Crystal, Space group, Functional, Average volume per atom [Å³/atom]
Pb2Si, "Imma, No. 74", MACE-MPA-0 (machine-learned potential), 32.8